DFT results

crystal  space group  functional  remark  formation energy from the elements [eV/atom]
BaCd3Sn2O8  Pm  r2SCAN  -  -1.75
Y2Ni8SnGe  Immm  BLYP  doubtful: it includes the strain energy of another functional's geometry  -0.37